DFT results

ordered Mg₀.₇₅Hg₀.₂₅Te (P4̄3m); r2SCAN; v_L (polycrystal) 3.444 km s⁻¹; speed of sound (shear waves, polycrystal) 1.693 km s⁻¹; Debye temperature from elastic constants 174.5 K
Al₃PAs₂ (P6₃mc), (101̄0) face, film 10.3 angstroms in thickness; vdW-DF-cx (remark: doubtful: it includes the strain energy of another functional's geometry); surface energy per unit area 0.87 J/m2
ordered In₀.₆₂₅Ga₀.₃₇₅P₀.₁₂₅As₀.₈₇₅ (Pmm2), Al substituting for Ga (next to 3 As and 1 P), 1/6 substitution; PBEsol; substitution energy -0.29 eV
Zr₄AlGe₇ (C2), neutral Ge-site vacancy (site 3 of 5), supercell of 48 atoms; LDA; average DOS within approximately ±0.4 eV of the Fermi level 0.284 states/eV per atom
La₂RhSi₃ (P6/mmm), neutral antisite Si on the Rh sublattice, 24-atom cell, chemical potentials of the pure elements; HSE06 (remark: doubtful: it includes the strain energy of another functional's geometry); formation energy 1.82 eV
Sn2MnTe4 (C2/m), (100) surface, 13.5 Å film; LDA; total magnetic moment per atom 0.54 μB per atom
ordered In₀.₂Ga₀.₄Al₀.₄P (Cm); HSE06; lattice constant a 13.01 Å; b 3.924 Å; unit-cell edge length c 9.625 Å; density 3.593 g/cm^3; mean nearest-neighbour distance 2.382 Å; conventional unit-cell parameter β 119.4 °
CsCO₃ (R3̄c), (112̄0) face, film 8.9 angstroms in thickness; PBEsol; theoretical E_g 0.00 eV
platinum digermanide (PtGe₂) (Pnnm), (1 1 0) face, film 16.9 angstroms in thickness; PBEsol; theoretical E_g 0.00 eV [measured: bulk PtGe2 (Pnnm): band gap 0 eV (metallic, no gap)]
Ta₃MoZn₈ (P3m1), Cu substituting for Zn (site 1 of 4), 1/24 substitution; PBEsol; substitution energy 0.18 eV
La2Cu4Ga3Sn (C222), Au substituting for Ga (5-fold site), 1 in 9; PET-OMAD-S (machine-learned potential); substitution energy 0.14 eV
YNiCu (Pmma), neutral Y-site vacancy, supercell of 24 atoms; PBEsol; average DOS within approximately ±0.4 eV of the Fermi level 0.695 states/eV per atom